Simulation summary

Within HSE, a manganese substitutional on yttrium in cubic yttrium sesquioxide (charge -1, spin 5/2, on the Y site with 6 O at a mean 2.28 Å, about S6 symmetry, nucleus: Mn with 6 O at 2.30 Å, part of the defect and with the most spin) (remark: not checked against measurements) is found to have a quadrupole coupling eQVzz/h of ⁵⁵Mn of 29.5 MHz and a field-gradient asymmetry η of 0.00. Within DD-PBE0 on HSE06 geometries, a manganese substitutional on magnesium in cubic magnesium monoxide (Fm-3m, cubic) (charge +2, spin 3/2, about Oh symmetry, nucleus: Mn with 6 O at 1.93 Å, part of the defect and with the most spin) (remark: not checked against measurements) is found to have a quadrupole coupling eQVzz/h of ⁵⁵Mn of 0.00 MHz. Within r2SCAN on HSE06 geometries, the fluorine–manganese complex (F_i–Mn_Ga) in hexagonal gallium mononitride (charge +2, spin 1/2, about Cs symmetry, nucleus: Mn with 4 N at 1.56 to 1.90 Å, part of the defect and with the most spin) (remark: not checked against measurements; may be spin-contaminated) is found to have a quadrupole coupling eQVzz/h of ⁵⁵Mn of -33.2 MHz. Within HSE, a manganese substitutional on lanthanum in hexagonal lanthanum sesquioxide (P-3m1, trigonal) (charge +2, spin 1, about C3v symmetry, nucleus: Mn with 4 O at 1.68 to 1.73 Å, part of the defect and with the most spin) (remark: not checked against measurements) is found to have a quadrupole coupling eQVzz/h of ⁵⁵Mn of 6.40 MHz and a field-gradient asymmetry η of 0.00.